Simulation summary

- HfTi₂Ni₉ intermetallic (R3m): DFT-PBE energy of formation -0.48 eV/atom
- Rb2LaSbSe4 (Cm): r²SCAN with spin-orbit coupling spin splitting at the valence edge in r2SCAN 15 meV, spin splitting at the conduction edge in r2SCAN 6 meV, Rashba coefficient of the conduction edge in r2SCAN 0.33 eV Å, share of the conduction edge's spins on one axis in r2SCAN 53 %, overall share of the conduction edge's spins on one axis in r2SCAN 53 %
- AgBeBO3 (P1): r²SCAN+rVV10 volume 9.7 Å³/atom
- Mn₂FeTaO₆ (manganese iron tantalum oxide) (R3): DFT-r2SCAN largest atomic moment 4.08 μB, magnetisation 0.00 T, lead of parallel spins over the best other order -134 meV per magnetic atom